First-principles data

We ran DFT (PBEsol) on the (10-10) facet of α-Ta2C (space group #164) (t_film = 10.7 Å) and found that its surface energy is 3.93 J/m2.